Calculated properties

formula & space group & case & theory & result \\
\hline
Pd10AlGaAs2 & I4/mmm & - & SevenNet-l3i5 (machine-learned potential) & compression modulus 155 GPa \\
Ba2Ag4Sn3Pb & P-4m2 & - & GAM & volume per atom 30.5 Å^3/atom \\
L12 Pd3Sn & - & -1% (001) biaxial strain & hybrid DFT (HSE06) & calculated electronic band gap 0.00 eV \\
Ba2Au3Pb4As & P-4m2 & - & DFT-PBEsol & compression modulus 54 GPa \\
C5H4O3 & P2_1/c & at 8 GPa & rVV10 & calculated min. direct gap 2.958 eV \\
Ti7In4 & R-3m & - & DFT-PBEsol & volume per atom 18.6 Å^3/atom \\
Xe & Im-3m & - & rVV10 & volume per atom 55.4 Å^3/atom \\
InTe2 & P-3m1 & -0.5% (10-10) biaxial strain & DFT (LDA) & volume per atom 28.5 Å^3/atom \\
Ta2NiMo6 & C2/m & - & DFT (r2SCAN) & volume per atom 15.7 Å^3/atom \\
LiLa2AuO2S2 & P-4m2 & - & hybrid DFT (HSE06) & calculated min. direct gap 2.439 eV; reciprocal of the direction-averaged inverse hole effective mass 0.665 m_e \\
Sc2MnAgC & P4/mmm & +1.5% shear strain between [001] and [110] & DFT-PBEsol & R at 589 nm 38.43 %; refractive index at a wavelength of 589 nm 2.362; imaginary refractive index (589 nm) 2.010; refractive index at a wavelength of 193 nm 1.471; imaginary refractive index (193 nm) 1.881 \\
ZnCN2 & P6_3/mmc & - & PET-MAD-S 1.6 (machine-learned potential) & modulus of rigidity (Hill average) 36.61 GPa; Young's modulus (Voigt–Reuss–Hill average) 99.65 GPa; elastic stiffness c11 151.6 GPa; elastic stiffness c12 70.96 GPa; elastic stiffness c13 84.59 GPa; elastic stiffness c33 383.0 GPa \\